IrCr2SbO8 (space group Cmmm), -1.5% strain applied along the [001] axis / r2SCAN meta-GGA (remark: doubtful) / distance from Cr to its farthest first-shell neighbor 1.964 angstrom / avg. transverse strain εT 0.469 %